DFT results

formula & symmetry & system & method & result \\
\hline
intermetallic MoNi$_{3}$ & P6$_{3}$/mmc, No. 194 & (10-10) facet, 13.0 Å film & r2SCAN & average nearest-neighbor distance ⟨d$_{NN}$⟩ 2.455 Å; z$_{max}$ − z$_{min}$ of the slab's atomic positions 11.38 Å; shortest interatomic distance 2.378 Å \\
MnAl4 & I4/m & (110) surface, 8.8 Å film & PBEsol & average nearest-neighbor distance ⟨d$_{NN}$⟩ 2.629 Å; z$_{max}$ − z$_{min}$ of the slab's atomic positions 7.742 Å; shortest interatomic distance 2.616 Å \\
strontium copper arsenide SrCuAs & - & (11-20)-oriented film, about 8 Å thick (on the ordered crystal's own axes), with Bi for the outermost As & PBEsol & average nearest-neighbor distance ⟨d$_{NN}$⟩ 2.620 Å; z$_{max}$ − z$_{min}$ of the atomic positions 7.131 Å; distance from a substituted site to the nearest host atom in the film 2.496 Å \\
Sr2Au3Ga6 & P-62m & (10-10) surface, 6.8 Å film & r2SCAN & average nearest-neighbor distance ⟨d$_{NN}$⟩ 2.675 Å; z$_{max}$ − z$_{min}$ of the slab's atomic positions 4.622 Å; shortest interatomic distance 2.448 Å \\
Sc$_{2}$S$_{3}$ (scandium(III) sulfide) & Fddd, No. 70 & (001) facet, 10.9 Å film & HSE06 & average nearest-neighbor distance ⟨d$_{NN}$⟩ 2.492 Å; z$_{max}$ − z$_{min}$ of the slab's atomic positions 9.176 Å; shortest interatomic distance 2.428 Å \\
intermetallic MnNi$_{3}$Ga & C2/c, No. 15 & (010) facet, 12.9 Å film & PBEsol & average nearest-neighbor distance ⟨d$_{NN}$⟩ 2.446 Å; z$_{max}$ − z$_{min}$ of the slab's atomic positions 11.45 Å; shortest interatomic distance 2.404 Å \\
YTaAl & P4/nmm & (100) surface, 4.1 Å film & r2SCAN & average nearest-neighbor distance ⟨d$_{NN}$⟩ 2.756 Å; z$_{max}$ − z$_{min}$ of the slab's atomic positions 2.005 Å; shortest interatomic distance 2.666 Å \\
cobalt chromium telluride CoCr$_{2}$Te$_{4}$ & - & (001)-oriented film, about 12 Å thick (on the ordered crystal's own axes), with S for the outermost Te & PBEsol & average nearest-neighbor distance ⟨d$_{NN}$⟩ 2.422 Å; z$_{max}$ − z$_{min}$ of the atomic positions 10.09 Å; distance from a substituted site to the nearest host atom in the film 2.137 Å \\
titanium vanadium molybdenum carbide Ti$_{2}$VMoC$_{4}$ & R3m, No. 160 & (11-20) facet, 4.5 Å film & r2SCAN & average nearest-neighbor distance ⟨d$_{NN}$⟩ 2.033 Å; z$_{max}$ − z$_{min}$ of the slab's atomic positions 3.133 Å; shortest interatomic distance 1.981 Å \\
intermetallic ScIrGa & Pnma, No. 62 & (001) facet, 7.5 Å film & r2SCAN & average nearest-neighbor distance ⟨d$_{NN}$⟩ 2.521 Å; z$_{max}$ − z$_{min}$ of the slab's atomic positions 6.463 Å; shortest interatomic distance 2.385 Å \\
AmCl$_{3}$ (americium(III) chloride) & P6$_{3}$/m, No. 176 & (0001) facet, 4.1 Å film & PBEsol & average nearest-neighbor distance ⟨d$_{NN}$⟩ 2.708 Å; z$_{max}$ − z$_{min}$ of the slab's atomic positions 2.938 Å; shortest interatomic distance 2.708 Å \\
intermetallic HfCu$_{2}$In & Fm-3m, No. 225 & (110) facet, 6.7 Å film & r2SCAN & average nearest-neighbor distance ⟨d$_{NN}$⟩ 2.718 Å; z$_{max}$ − z$_{min}$ of the slab's atomic positions 4.830 Å; shortest interatomic distance 2.692 Å \\